Crystal & Symmetry & Theory & Volume after relaxation with a machine-learning potential only [Å³/atom] & Formation energy ΔE$_f$ predicted by a machine-learned interatomic potential (MLIP) for its own relaxed structure [eV per atom] & MLIP E$_{hull}$ (MLIP-relaxed structure) [meV/atom] \\
\hline
SrY4As4 & I4/mmm & a learned potential, which relaxed it where DFT didn't & 27.44 & -1.530 & 49 \\
Ta2PTe2 & R-3m & a learned potential, which relaxed it where DFT didn't & 22.56 & -0.613 & 89 \\